{"compound": "amorphous InGaO_x (In/Ga = 1/5)", "system": "O atom (bonded to 3 Ga; 2.45 Å from the defect) at interstitial H (charge -1; as a hydroxyl; nearest metals Ga at 2.4 Å, Ga at 2.5 Å, Ga at 2.5 Å, Ga at 2.7 Å and Ga at 2.8 Å)", "method": "LAK on r2SCAN geometries", "remark": "such values missed their lab check; a learned potential made the glass; metals trap two of the electrons, and in HSE06 such forms are almost never as stable as charge +1", "¹⁷O NMR quadrupolar coupling parameter C_Q [MHz]": 5.30}
{"compound": "amorphous In-Ga-Zn oxide (In:Ga:Zn = 3:2:1)", "system": "O atom (bonded to 2 In and 1 Ga at 1.85 to 2.23 Å), defect-free, quenched sample 3", "method": "r2SCAN", "remark": "such values missed their lab check; a learned potential made the glass", "¹⁷O NMR quadrupolar coupling parameter C_Q [MHz]": 4.87, "asymmetry parameter η of the electric field gradient tensor": 0.24}